First-principles data

| Compound | Space group | Theory | Result |
|---|---|---|---|
| La2PtZn3Ge4 | P-4m2 | r²SCAN | width of the energy range where the principal components of Re ε differ in sign 0.00 eV; average interband ε₂ between 800 and 2500 nm 38 |
| ScZrAu2Zn2 | P-3m1 | r²SCAN | mean Zr spin moment together with the spin it induces in its surroundings 0.84 μ_B |
| AgH3F6 | P-1 | r2SCAN+rVV10 | shortest H–F bond length 0.96 Å; shortest Ag–F bond length 1.90 Å |
| TiW3 | Fm-3m | r²SCAN | free-carrier plasma frequency 7.45 eV; root-mean-square Fermi velocity 6.57 ×10⁵ m/s; figure of merit ρ0λ 6.38 ×10⁻¹⁶ Ω m² |
| CaAu3Al7 | R-3c | r²SCAN | mean Bader charge on calcium atoms 1.39 e; mean Bader charge on gold atoms -3.56 e; mean Bader charge on aluminum atoms 1.33 e |
| C2H2Cs2N10 | P212121 | HSE06 | calculated Eg^dir 5.43 eV; calculated band gap with SOC 5.40 eV |
| C7H3NO6U | P212121 | r2SCAN+rVV10 | E above hull 175 meV atom⁻¹; cohesive energy per atom 5.97 eV atom⁻¹; ρ_calc 3.21 g/cm3; E_form (SOC) -1.035 eV atom⁻¹ |
| MgRuCuZn | Pmmm | r²SCAN | ħω_p (intraband, unscreened) 4.67 eV; minimum Drude plasma frequency over polarization directions 3.38 eV; lowest plasmon frequency 15.77 eV; fraction of incident sunlight absorbed by an opaque specimen 46 %; luminous transmittance of a 10 nm thick film 21 %; width of the energy range where the principal components of Re ε differ in sign 0.00 eV |
| NiVTe5 | Cmcm | r2SCAN+rVV10 | shortest Ni–Te bond length 2.54 Å; shortest V–Te bond length 2.73 Å |
| Fr2NaMo3F12 | R-3m | r2SCAN+U | principal EFG component Vzz at the Mo site -10.9 ×10²¹ V/m²; EFG asymmetry parameter η at the Mo site 0.30; unsigned quadrupole coupling constant (QCC) of Mo 5.82 MHz; position of the highest-frequency peak in the molybdenum NQR spectrum 1.72 MHz |
| CuSnTe2 | P2/m | r2SCAN+rVV10 | ε′(633 nm) 11; absorptive part ε2 of the complex permittivity for 633 nm light 15 |
| Nd3Tl5 | Cmcm | r²SCAN | mean Bader atomic volume of neodymium 23.2 Å³; mean Bader atomic volume of thallium 31.7 Å³ |
| C6H8CdN6O6 | P21/c | r2SCAN+rVV10 | shortest O–H bond length 0.98 Å; shortest N–H bond length 1.04 Å; shortest C–H bond length 1.08 Å; shortest C–O bond length 1.25 Å; shortest C–N bond length 1.32 Å; shortest Cd–O bond length 2.31 Å |
| SrAg3Al | Cmcm | r²SCAN | free-carrier plasma frequency 4.07 eV; root-mean-square Fermi velocity 6.08 ×10⁵ m/s; figure of merit ρ0λ 19.6 ×10⁻¹⁶ Ω m²; ωp,min 3.20 eV; maximum Drude plasma frequency 4.77 eV; product of resistivity and electron mean free path along the most favourable axis 14.6 ×10⁻¹⁶ Ω m² |
| K3NaCd2F9 | P-3m1 | r²SCAN | g(EF) 0.20 per eV per atom |
| TaNi12In3 | P4/mmm | r²SCAN | volume magnetization μ0M 0.099 T; degree of spin polarisation at the Fermi energy -59 % |
| LiNiMnO4 | Imma | r2SCAN+U | me* 2.30 m0 |
| V6Fe5Ru | Immm | r2SCAN with spin–orbit coupling | magnetic anisotropy energy density 0.030 MJ/m³; magnetocrystalline anisotropy energy 0.0026 meV per magnetic atom; magnetic polarization J (spin only) 0.37 T |
| BaAg2SiSe3S | P1 | r2SCAN+rVV10 | per-atom electron population of the occupied Ag(4d) states 9.8; DOS-weighted average of E − E_VBM over occupied Ag 4d states -4.36 eV; per-atom electron population of the occupied Ba(5p) states 6.0; DOS-weighted average of E − E_VBM over occupied Ba 5p states -13.71 eV; per-atom electron population of the occupied Si(3p) states 2.3; per-atom electron population of the occupied Se(4p) states 4.8 |
| Cu3ZnSi | R-3m | r²SCAN | width of the energy range where the principal components of Re ε differ in sign 0.00 eV; average interband ε₂ between 800 and 2500 nm 56 |
| Li6Cr2O7 | P-1 | r2SCAN+U shifted to the HSE06 gap | index of refraction at 589 nm along a principal axis tilted 31° from a 1.99; real part of the refractive index at 589 nm with the electric field 37° off the b axis 2.16; refractive index n for 589 nm light polarised at 17° to the c axis 2.23 |
| CaGeF4 | Amm2 | r²SCAN | non-SOC r2SCAN band gap 4.32 eV |
| MoCr2C | Cmcm | r²SCAN | free-carrier plasma frequency 3.80 eV; root-mean-square Fermi velocity 2.96 ×10⁵ m/s; figure of merit ρ0λ 11.0 ×10⁻¹⁶ Ω m²; ωp,min 2.58 eV; maximum Drude plasma frequency 4.62 eV; product of resistivity and electron mean free path along the most favourable axis 8.17 ×10⁻¹⁶ Ω m² |
| Ba2OS | Pnma | r2SCAN+rVV10 | per-atom electron population of the occupied Ba(5p) states 6.0; DOS-weighted average of E − E_VBM over occupied Ba 5p states -11.19 eV; per-atom electron population of the occupied O(2p) states 5.4; DOS-weighted average of E − E_VBM over occupied O 2p states -0.85 eV; per-atom electron population of the occupied S(3p) states 5.4; DOS-weighted average of E − E_VBM over occupied S 3p states -0.75 eV |
| Cs4NaPa3Se8 | R-3m | r2SCAN+rVV10 | electron density-of-states effective mass 1.1 m0; effective density of states at the conduction band edge at 300 K 2.8e+19 cm^-3; splitting between the lowest CB and the next like-spin CB 0.00 eV; mh* (DOS) 15 m0; valence band effective density of states Nv at 300 K 1.4e+21 cm^-3; ΔE to next VB (same spin) 0.02 eV |
| Sc6Si2BiSe3 | C2/m | r²SCAN | rigidity modulus 48.5 GPa; elastic modulus 120 GPa; Poisson's ratio (μ) 0.24; ρ_calc 4.91 g/cm3; bulk modulus under hydrostatic loading 76.0 GPa; universal anisotropic index 0.33 |
| Ba2SiAsP | Pmmn | r2SCAN+rVV10 | mean Bader atomic volume of barium 28.7 Å³; mean Bader atomic volume of silicon 19.7 Å³; mean Bader atomic volume of arsenic 39.8 Å³; mean Bader atomic volume of phosphorus 31.2 Å³ |
| K3Pd2H4 | Cmcm | r²SCAN | V/N 18.0 A^3/atom |
| CsUTe2F | P21/m | r2SCAN+rVV10 | shortest U–F bond length 2.09 Å; shortest Cs–F bond length 2.92 Å; shortest U–Te bond length 3.04 Å |
| CrMn3Ge | Cm | r²SCAN | per-atom electron population of the occupied Ge(4p) states 3.5; germanium 4p band centre (filled states only, Fermi level at zero) -4.01 eV |
| La5Zr3N8 | R-3m | r²SCAN | width of the energy range where the principal components of Re ε differ in sign 0.00 eV; average interband ε₂ between 800 and 2500 nm 3.9 |
| Rb4RhTeCl12 | P4/mmm | HSE06 | magnitude of the largest Rh magnetic moment within atomic spheres 0.58 μ_B |